TiNb6Ga (Amm2) | SCAN+rVV10 | density of states within about 0.2 eV of the Fermi level 1.060 states/eV per atom
tetragonal SnNa₂BrI₃ (#107), at a pressure of 3 GPa | N12 (remark: doubtful: the k-mesh, or the interpolation on it, may be too coarse) | mean electron mass 0.13 m_e
hexagonal InMnNb (#194) | MACE-MPA-0 (machine-learned potential) | shear modulus (Hill average) 36.94 GPa | Young's modulus (Hill average) 100.2 GPa | elastic constant C11 156.1 GPa | elastic constant C12 104.9 GPa | elastic constant C13 70.12 GPa | elastic constant C33 256.5 GPa
tetragonal Al₇AsSb₆ (#119) | MACE-MPA-0 (machine-learned potential) | bulk modulus 55 GPa